PBE0-D3(BJ)/SMD//B3LYP-D4 predicts that the aqueous cleavage of the Si-C bond of Si(OH)3-C2H5 (a cluster model of a low-k film, as made or after a plasma) by water (3 further explicit waters, in pure water, an alternative to the lowest path found, direct path with no adduct) (remark: this method missed its lab check) has a ΔG‡ at 25 °C (maximum rise in G from the reactants or any prior minimum) of 200.0 kJ mol⁻¹.

DFT (r2SCAN) predicts that an O vacancy capturing one H in amorphous In-Ga-O (In:Ga = 1:5) (charge -1, with H bonded to Ga at 1.77 Å, In at 1.86 Å, and 2.51 Å from the nearest O) (remark: a learned potential made the glass; this method's wavenumbers just missed their lab check) has a wavenumber of the stiffest harmonic H mode of 1414 1/cm and a Bader charge of H of -0.43 e.

optB88-vdW//rev-vdW-DF2 predicts that the reaction Mo(N(CH3)2)2(NH)* → Mo(N(CH3)2)2* + NH* on Mo/N-terminated β-Mo2N(001) (remark: this method puts whole depositions too far uphill) has a reaction energy for separately adsorbed reactants and products of -0.24 eV.

hybrid DFT (HSE06) gives interstitial sulfur (S<sub>i</sub>) in IGZO (InGaZnO<sub>4</sub>) (space group P2/m) (with its cations ordered, in the lowest form on its migration path) (remark: a rival form or path lies close; not checked against measurements) a V<sub>rel</sub> (q = 0) of 22.0 Å³.

DFT (r2SCAN) predicts that interfacial B at coincident W(001)/TiN(001) (one solute atom per 0.80 nm², matched at 8:9 surface cells, rotated by 45°, TiN strained by -0.2% and -0.2%) (remark: this method missed its lab check; an idealized interface, with no sites tried inside the TiN) has a change in ideal work of separation per segregant atom, Rice-Wang thermodynamic model, segregant on the TiN fracture surface (negative if embrittling) of 3.46 eV and a segregation-induced change in W<sub>sep</sub> per unit area (solute staying on the TiN fracture surface) of 0.69 J/m^2.

DFT (r2SCAN) gives A15 Mo3Si (space group Pm-3n) (remark: not checked against measurements) an open Fermi surface sheets as a percentage of total Fermi surface area of 78 %, a fraction of the total Fermi surface area in closed hole pockets of 19 % and a closed electron pockets, proportion of FS area of 3 %.

PBE0-D3(BJ) on r2SCAN+rVV10 geometries gives one Ne atom in amorphous Si<sub>2</sub>N<sub>2</sub>O network (at one cell's bottleneck, in a ring of 5 Si, 4 N and 1 O atoms, centred 1.61 Å from the nearest atom of the undisturbed glass, closest contact Ne to O 2.12 Å) (remark: not checked against measurements; a learned potential made the glass) an activation energy for permeation, from the gas phase to the top of the easiest path through the glass of 2.91 eV and a bottleneck energy of the easiest diffusion path through the glass, relative to the most stable site of 2.89 eV.

r2SCAN-D4//ωB97X-D3(BJ) predicts that gaseous NiOI (name: iodooxonickel) (remark: not checked against measurements; probably a little low, as the bonds to iodine come out too short) has a vertical electron affinity of 3.24 eV and a vertical photodetachment energy of the anion of 3.30 eV.

transition-state theory on optB88-vdW//r2SCAN+rVV10 predicts that the reaction O-H* + Hf(NMe2)4 → O-Hf(NMe2)3* + HNMe2 (Hf(NMe2)4 = tetrakis(dimethylamido)hafnium) at a full inhibitor layer of butylphosphonic acid (bound by BuPO3H2 + OH* → PC4H10O3* + H2O; 3.3 per nm²) on amorphous HfO2 with 6.7 OH per nm² (1.19 nm² cell, gas at 10 Pa) (remark: not checked against measurements; from a constrained structure, not a true saddle; one patch of a glass that a learned potential made; with estimated vibrations) has a log10 of the rate constant from the adsorbed state in s⁻¹ at 250 °C of -13.6.

hybrid DFT (HSE06) predicts that nitrogen on a lattice site next to interstitial nitrogen (N<sub>Si</sub>–N<sub>i</sub>) in silicon (Si) (in its lowest form at each charge) has a change in defect formation energy at -1.5% volumetric strain under hydrostatic deformation, charge state 0 of -191 meV, a change in defect formation energy at +1.5% volumetric strain under hydrostatic deformation, charge state 0 of 183 meV, a formation energy shift for q = 0 under -2% in-plane biaxial strain on (001), energetically preferred orientation of -496 meV, a formation energy shift for q = 0 under +2% in-plane biaxial strain on (001), energetically preferred orientation of -8 meV, a change in defect formation energy at -1% strain under uniaxial stress along [110] for charge state 0, most favorable orientation of -139 meV and a change in defect formation energy at +1% strain under uniaxial stress along [110] for charge state 0, most favorable orientation of -31 meV.

PBEsol ΔSCF on r2SCAN+rVV10 geometries predicts that an I atom (bonded to Hf, and to Mo of the surface) of intact adsorbed HfI4 on Mo(110)-(2×1) with 0.5 ML of O in threefold hollow sites (coverage 0.89 per nm²) (remark: not checked against measurements) has an I 3d5/2 binding energy shift relative to I bonded to Hf in gas-phase HfI<sub>4</sub> (work function of the adsorbate-free surface added) of -1.45 eV.

HSE06 ΔSCF gives an O atom (bonded to 1 Al at 1.80 Å, 1 Ga at 1.87 Å and 1 In at 2.20 Å; 0.2 Å into the amorphous Al2O3 from the interface) in a stack of bilayer of a-Al<sub>2</sub>O<sub>3</sub> on top of a-In<sub>3</sub>GaZn<sub>2</sub>O<sub>8</sub> (remark: atoms' shifts narrowly missed their lab check; one small model of the interface; includes this model's interface dipole) an O 1s core-electron binding energy shift (ΔCEBE), with the a-In<sub>3</sub>GaZn<sub>2</sub>O<sub>8</sub> interior average set to zero of 0.81 eV.

rev-vdW-DF2 gives CHC(C)C(CH<sub>3</sub>)CO* on Ru(10-15) a Bader net charge Q<sub>ads</sub> of -1.25 e, a work function shift on adsorption at 1 adsorbate per 1.35 nm² of -0.15 eV and a highest harmonic vibrational frequency of the adsorbate of 3030 1/cm.

TASK on r2SCAN geometries predicts that R3m InGaZnO<sub>4</sub> with 25% of the In atoms replaced by Ta (3.1×10²¹ cm⁻³) (crystal with Ga and Zn in separate layers, periodic array of neutral dopants, at the undoped r2SCAN lattice, no spin-orbit coupling) (remark: the same calculation in HSE06 missed its lab check; dopant states pin the Fermi level, so the carrier count is an estimate) has a band-filling shift of the absorption edge for as many electrons in the rigid bands of the dopant-free host of 1.702 eV, a rigid-band conductivity effective mass of the pure host at the same free-electron density of 0.620 m0 and an unscreened plasma energy of the undoped host in the rigid-band approximation at the same electron concentration of 2.32 eV.

one-shot HSE06 on r2SCAN+rVV10 orbitals and geometries predicts that an isolated TiO<sub>2</sub>(110) slab of 6 cation planes built from the α-PbO<sub>2</sub>-like Pbcn phase (indexed on a 4.5 × 5.5 × 4.9 Å cell, bare) (remark: not checked against measurements; these methods wrongly put other TiO2 phases below rutile) has an energy relative to bulk rutile (P42/mnm) of 175.4 meV per cation and an E<sub>bulk</sub>(parent crystal) − E<sub>bulk</sub>(rutile, P42/mnm) of -8.7 meV per cation.

r2SCAN on HSE06 geometries gives a vacancy of O next to a vacancy of Si in HfSiO4 (space group I41/amd) (charge -1, spin 1/2, about C1 symmetry, nucleus: Hf with 8 O at 2.05 to 2.27 Å, 2.05 Å from the atom with the most spin) (remark: this charge is never the stable one) a ∫(ρ↑ − ρ↓) dV over the atom's Voronoi cell of -0.004 electrons.